First-principles data

the aqueous cleavage of the Si-O bond of SiF3-OSi(CH3)3 (a cluster model of a silylated oxide or low-k film) by acid hydrolysis with H3O⁺, 3 further explicit waters, etchant at 1 mol/L, associative path by LC-ωPBE-D3(BJ)/SMD//B3LYP-D4 (remark: this method missed its lab check; a structure keeps a stray imaginary mode) => Gibbs energy of the third reaction intermediate (adduct) minus the summed Gibbs energies of the individual reactants at 25 °C 53.2 kJ/mol
4H-SiC (P63mc), vacancy of C, on the quasi-cubic site of C, net spin 1 μB at charge +1 and 0 μB at charge 0, in a metastable form at charge 0 by r2SCAN => configuration coordinate displacement ΔQ for the +1/0 transition 1.78 amu^½ Å, largest atomic displacement between the +1 and 0 charge states 0.16 Å
antipolar o-HfO$_2$ (Pbca) with 3.12% of cation sites occupied by Sc and 3.12% by Ta, zero pressure, one Hf$_{30}$ScTaO$_{64}$ SQS by r2SCAN+rVV10 => effective coordination number of scandium 6.8, mean Sc bond length 2.165 Å, effective coordination number of hafnium 6.8, mean Hf bond length 2.133 Å, effective coordination number of tantalum 6.8, mean Ta bond length 2.050 Å
(001) facet of SnF$_4$, reaction Sn(PMe3)* + PMe3(g) → Sn(PMe3)2* at a top Sn atom (originally bonded to 6 F), 1.65 nm² slab cell by RPBE//r2SCAN+rVV10 (remark: not checked against measurements; a state may be metastable) => reaction energy of the ligand's uptake 0.42 eV
uncharged aqueous species [Sn(HPO$_4$)(H$_2$O)$_3$], distorted seesaw, singlet, ligand bound by 1 phosphoryl O, protonated at phosphoryl O; ligand, in any protonation state: phosphate by B3LYP-D4/C-PCM with no outer waters => bond length from Sn to the ligand's phosphoryl O 2.127 Å, shortest tin–water bond length 2.307 Å, longest Sn–O(H2O) bond 2.505 Å
amorphous Al$_2$O$_3$ surface with an OH density of 7.2 nm⁻², inhibitor layer of N,N-dimethylaniline (bound by PhNMe2 → PhNMe2*), in-plane cell area 1.11 nm² by HSE06-D3(BJ)//r2SCAN+rVV10 (remark: r2SCAN+rVV10 missed its lab check on layers' densities and losses; another form might fill its gaps; one patch of a glass that a learned potential made; the slab has a lower form; this layer may not form) => coverage-dependent reaction energy per added molecule (0 to 0.9 molecules per nm²) -1.43 eV
SiHF$_2$-SiH$_3$ + HO$_2$⁻ reaction in water (Si–Si bond oxidation, silicon cluster model), 1 M etchant, 3 extra explicit solvent waters, competing path to the lowest found, oxidation in multiple steps by ωB97M-V/SMD//B3LYP-D4 (remark: this method missed its lab check; rough, as a constrained structure stands in for a saddle) => Gibbs free energy of activation ΔG‡ at 25 °C for the greatest climb from the reactants or any previously reached minimum 74.0 kJ/mol
molybdenum pentachloride (MoCl$_5$) (P$\bar{1}$, No. 2) by r2SCAN+rVV10//rev-vdW-DF2 (remark: not checked against measurements; has imaginary modes; open d shells are described poorly without a U) => harmonic-phonon reaction free energy for formation from solid Mo and Cl$_2$ gas (200 °C, 1 bar) -0.782 eV/atom, harmonic-phonon reaction free energy for formation from solid Mo and Cl$_2$ gas (300 °C, 1 bar) -0.720 eV/atom, harmonic-phonon reaction free energy for formation from solid Mo and Cl$_2$ gas (400 °C, 1 bar) -0.660 eV/atom
Au2Bi (Fd-3m), r2SCAN structure by r2SCAN + SOC + Boltzmann transport with a constant mean free path (remark: the same calculation in r2SCAN missed its lab check) => low-field Hall coefficient R$_0$ at T = 295 K 3.11 ×10⁻¹⁰ m³/C
bare (0001)-oriented Ru relative to (0001)-oriented β-Si$_3$N$_4$ with surface group densities of 6.0 nm⁻² for OH and 6.0 nm⁻² for NH, initial uptake of tricarbonyl(trimethylenemethane)ruthenium after the inhibitor aniline (100 Pa; a layer with a one-molecule gap in each cell wherever it stays), at 10 Pa precursor by transition-state theory on rev-vdW-DF2//r2SCAN+rVV10 (no better than guessing on published processes) (remark: this method missed its lab check on sticking probabilities; first steps on ideal surfaces, not a film's selectivity; the slab has a lower form; this approach missed its lab check on selectivity; uptake on Ru(0001) may be too high; uptake on hydroxylated Si3N4 may be too low) => log10(rate on Ru(0001) / rate on hydroxylated Si$_3$N$_4$) at 150 °C 15.1
amorphous SiO2 with 2.1 OSiMe3 and 2.1 OH per nm², band of the symmetric C-H stretch of CH3 bonded to Si (9 modes per cell), 1.5 nm² cell by r2SCAN+rVV10 (remark: such values missed their lab check in r2SCAN+rVV10; one small patch, and a learned potential made the glass) => lowest harmonic normal-mode frequency within the band 3009 cm^-1, harmonic frequency ω of the band's highest-frequency mode 3016 cm^-1
Mo(NH)(CO)2 adsorbed on Mo/N-terminated β-Mo2N(001) by optB88-vdW//rev-vdW-DF2 (remark: the same calculation in rev-vdW-DF2 missed its lab check) => formation energy relative to Mo(s), CH$_4$(g), H$_2$O(g), NH$_3$(g) and H$_2$(g) 1.85 eV
the gas-phase dissociative ionization e⁻ + LaHCl2 → LaHCl + Cl⁺ + 2 e⁻ by PBE0-D3(BJ)//ωB97X-D3(BJ) (remark: not checked against measurements) => E$_{th}$ (thermochemical, 0 K) 18.22 eV
CaGaSn (P6$_3$/mmc, No. 194), relaxed using the r2SCAN functional by r2SCAN => ⟨v$_F$⟩ 5.73 ×10⁵ m/s
amorphous Na2Si2O5, reaction Na-O + H2O → Na-OH + H-O of one molecule with one Na-O bond, at one 2.2 Å bond picked for a low transition state and for a low product, with the attacked Na bonded to 3 O, and the leaving O to 1 Si and 2 Na at angles of 87° and 145° to the bond by PBE0-D3(BJ) on r2SCAN+rVV10 geometries (remark: barely checked against measurements; a learned potential made the glass; other bonds change too; probably about 0.2 eV too low, to judge by coupled cluster on molecules; the search is unsure in glasses with a metal; the product is barely a minimum) => TS energy (relative to the isolated molecule and bare glass) -0.95 eV, activation barrier ΔE‡ referenced to the molecule's most stable precursor state at the bond 0.28 eV
Se vacancy near the interface of h-BN on monolayer WSe2, 1.6 Å into the monolayer WSe2 from interface 2, at a site bonded to 3 W, Fermi level at the VBM of monolayer WSe2, against trigonal Se by HISS (remark: one site in one model; not converged with the cell's size; not checked against measurements) => formation energy of the 0 charge state 3.17 eV, formation energy of the -1 charge state 4.37 eV
clean Ru(0001), reaction MoCl5 → MoCl4* + Cl*, in-plane cell area 1.01 nm², pressure of the gas 10 Pa by transition-state theory on rev-vdW-DF2//r2SCAN+rVV10 (remark: this method missed its lab check on sticking probabilities) => Arrhenius activation energy referenced to the adsorbed state at 250 °C 0.14 eV, log k (base 10, k in s⁻¹) for the surface reaction from the adsorbed state at 250 °C 11.3, log10 of the backward rate constant (s⁻¹) at 250 °C 4.9, log10 of the reaction probability at 250 °C 0.0
a free-standing (111) film of 5 cation layers cut from polar orthorhombic (Pca21) Hf0.5Zr0.5O2, polar axis c, Hf and Zr in alternate planes, with 1 HCl taken up on each face per 45 Å² cell by r2SCAN+rVV10 (remark: not checked against measurements) => (d_1,2 − d$_{bulk}$)/d$_{bulk}$ for cation planes numbered from the +P face -1.4 %, (d_2,3 − d$_{bulk}$)/d$_{bulk}$ for cation planes numbered from the +P face 0.9 %, (d_3,4 − d$_{bulk}$)/d$_{bulk}$ for cation planes numbered from the +P face 0.9 %, (d_4,5 − d$_{bulk}$)/d$_{bulk}$ for cation planes numbered from the +P face 0.3 %
NaSnS2 (R-3m), r2SCAN structure by HSE06 + Boltzmann transport with a constant mean free path (remark: not checked against measurements; the lattice has imaginary phonons at 295 K in one or more functionals) => orbital MR (B ⊥ I, Bλ = 100 T nm, three-axis average) 0.30 %, orbital MR (B ⊥ I, Bλ = 1000 T nm, three-axis average) 19 %, relative resistivity change from orbital motion in a longitudinal magnetic field, averaged over three axes at Bℓ = 100 T nm 0.23 %, relative resistivity change from orbital motion in a longitudinal magnetic field, averaged over three axes at Bℓ = 1000 T nm 12 %
amorphous In-Ga-Zn oxide (In:Ga:Zn = 1:1:4), O atom (of those within 4 Å) whose 1s level changes most at an O vacancy (charge +2) by LAK ΔSCF on r2SCAN geometries (remark: not checked against measurements; a learned potential made the glass; some sites include a lasting rearrangement of the glass) => 1-standard-deviation spread of the O 1s XPS chemical shift over 16 sites 0.45 eV
Si$_{30}$C$_{10}$O$_{55}$H$_{30}$ model of organosilicate glass (SiCOH) with a methyl-to-silicon ratio of 1:3, one HF molecule, most favorable site in one cell, center to nearest glass atom 2.62 Å before insertion, shortest contact after insertion 1.67 Å for H–O, no thermal motion by r2SCAN+rVV10 (remark: the glass is a bond-switching model) => highest harmonic frequency from the guest-only partial Hessian 3510 cm^-1, harmonic vibrational frequency of the guest's 2nd highest mode with the glass atoms frozen 760 cm^-1, 3rd highest harmonic frequency from the guest-only partial Hessian 660 cm^-1, 4th highest harmonic frequency from the guest-only partial Hessian 190 cm^-1, 5th highest harmonic frequency from the guest-only partial Hessian 70 cm^-1, 6th highest harmonic frequency from the guest-only partial Hessian 50 cm^-1
TiN(111)/orthorhombic Hf$_{0.5}$Zr$_{0.5}$O$_2$/TiN(111) stack with 5.6 additional O atoms per nm², Zr atom (bonded to 6 O at 2.10 to 2.41 Å and 1 C at 2.17 Å; bonded to the added C; 2.7 Å into the orthorhombic Hf0.5Zr0.5O2 from the electrode's outer plane that the polarization points away from) at C on O's site (1.4 Å outside the electrode's outer plane that the polarization points away from) in a stack by r2SCAN ΔSCF (remark: atoms' shifts narrowly missed their lab check; one small model of the interface; the oxide has a head-to-head domain wall; a final state screened by an electron from the metal, up to 1 eV under the poorly screened one; the oxide's binding energies are probably too high) => Zr 3d core-level shift relative to the free ZrF$_4$ molecule (solid BE from E$_F$, molecular BE from E$_{vac}$) -9.62 eV
a-Si:H with 10 at.% H (H$_{12}$Si$_{108}$ model), reaction Si-Si + H2O → Si-OH + H-Si of one molecule with one Si-Si bond, at one representative 2.35 Å bond, attacked Si coordinated to 4 Si, leaving Si coordinated to 4 Si at 98°, 100° and 102° to that bond by r2SCAN+rVV10 (remark: a learned potential made the glass; some cells of the glass have a lower form) => zero-point correction ΔE$_{ZPE}$ for the intact molecule adjacent to the bond before reaction (vs. isolated molecule and pristine glass) 0.06 eV, ΔE$_{ZPE}$ for the reaction (starting from the free gas and the empty glass) 0.00 eV
CsCl-type RuAl bicrystal with Cl-for-Al substitution at its Σ5 (310)[001] symmetric tilt boundary, 1.18 solute atoms/nm² by r2SCAN (remark: not checked against measurements) => ΔE$_{seg}$, most stable site, referenced to the like site in bulk RuAl (negative for binding) -1.83 eV
Mn at the Σ11 (113)[1$\bar{1}$0] symmetric tilt grain boundary of fcc Rh, replacing the least crowded rhodium atom, one solute atom for every 0.84 nm² by r2SCAN (remark: this method missed its lab check) => E$_{seg}$ vs. substitutional solute in bulk Rh (E$_{seg}$ < 0: segregation favored) -0.05 eV
W at the Σ5 (001) twist grain boundary in bcc Mo, most stable site, one solute atom per 0.99 nm² by r2SCAN => shortest W-Mo distance from the solute 2.69 Å, Bader charge of the tungsten solute -0.16 e, Voronoi volume of the W solute 15.8 Å3
surface reaction SiH$_3$CH$_3$_ads → CH$_3$_ads + SiH$_3$_ads on C54 TiSi$_2$(111), Si termination by harmonic transition-state theory on RPBE//rev-vdW-DF2 => base-10 logarithm of the per-site reverse rate constant in s⁻¹ at 300 °C and unit coverages 6.4, log10 of the reactive sticking coefficient at 300 °C -13.3
zinc-blende GaAs (F-43m), interstitial Ni, net spin 1 μB at charge +1 and 0 μB at charge 0, in a metastable form at charge 0 by r2SCAN (remark: one charge would lose its carrier to a band) => configuration coordinate displacement ΔQ for the +1/0 transition 10.99 amu^½ Å, largest atomic displacement between the +1 and 0 charge states 1.38 Å
polar orthorhombic (Pca21) Hf0.5Zr0.5O2 with Ce on 6.25% of the cation sites, (001) film at -1% biaxial strain, one quasi-random Hf15Zr15Ce2O64 cell, uniform polarization reversal with the polar and spacer layers swapping roles by PBEsol (remark: not checked against measurements) => switching barrier E$_b$ 47.5 meV per formula unit, energy of the switched state relative to the initial state, with the dopant sites unchanged -0.4 meV per formula unit, half the switched polarization along c 54.5 μC/cm²
otherwise clean Si0.5Ge0.5(001)-2×1, strained to the lattice of Si (−2.0%), reaction PH* → P* + H* (decomposition of an adsorbed fragment; the group's H moves to a surface Si atom that is two bonds from its site) bridging the two atoms of one dimer (Si and Si), 2.36 nm² cell by transition-state theory on RPBE//r2SCAN+rVV10 (remark: r2SCAN+rVV10 missed its lab check on barriers; one random arrangement of the alloy; the path was followed in a higher electronic state) => base-10 logarithm of the barrier-crossing rate constant in s⁻¹ at 400 °C 5.8, base-10 logarithm of the barrier-crossing rate constant in s⁻¹ at 600 °C 7.4, base-10 logarithm of the barrier-crossing rate constant in s⁻¹ at 800 °C 8.5, base-10 logarithm of the barrier-crossing rate constant in s⁻¹ at 1000 °C 9.2
amorphous In-Ga oxide (In:Ga = 3:1), In atom (bonded to 6 O at 2.10 to 2.31 Å), defect-free, quenched sample 1 by HSE06 on r2SCAN geometries (remark: such values missed their lab check, which had only other elements; a learned potential made the glass) => C_Q(¹¹⁵In) -182 MHz
Sr$_3$Ti$_2$O$_7$ in the Ruddlesden-Popper structure with lanthanum and sodium dopants on strontium sites (2 La and 2 Na in 2 formula units), lowest arrangement found, stress-free, space group Cc, the ideal Ruddlesden-Popper cell's axes a ≤ b by PBEsol (remark: the same calculation in PBEsol on the r2SCAN+rVV10 structure missed its lab check) => high-frequency dielectric constant along a 5.37, b-axis optical permittivity 5.37, cc component of the high-frequency dielectric tensor ε$_∞$ 4.76